Formula & System & Theory & Remark & m_Co, magnetic moment of the Co solute [μ_B] \\
\hline
Co_Ru defect at the Σ9 (221)[1$\bar{1}$0] symmetric tilt GB in CsCl-type RuAl & 3.75 solute atoms per nm² & LDA & the functionals differ on the solute's moment & 0.72 \\
Co at the Σ19 (331)[1-10] symmetric tilt grain boundary in fcc Cu & substituting for Cu, 0.9 solute atoms per nm² & LDA & the solute's site lies off the boundary plane & 0.99 \\
Co_Al at the Σ11 (113)[1$\bar{1}$0] STGB in L1₂ Al$_{3}$Sc & 1.81 solute atoms per nm² & r2SCAN & the solute's site lies off the boundary plane; the functionals differ on the solute's moment & 1.59 \\
Co at the Σ9 (221)[1-10] symmetric tilt grain boundary in fcc Ir & substituting for Ir, 2.25 solute atoms per nm² & PBEsol & - & 1.60 \\